At the r2SCAN+rVV10 level, bis(ethylcyclopentadienyl)ruthenium adsorbed on a full inhibitor layer of acetic acid (bound by AcOH → C2H3O2* + ½ H2; 7.4 per nm²), less one molecule per cell, on bare W(110) (1.48 nm² cell) shows a shortest distance from the molecule's C to an inhibitor's C of 3.27 Å, a height of the precursor's Ru above the undisturbed layer's top heavy atom of 4.9 Å and a net Bader charge of the adsorbed molecule of 0.01 e.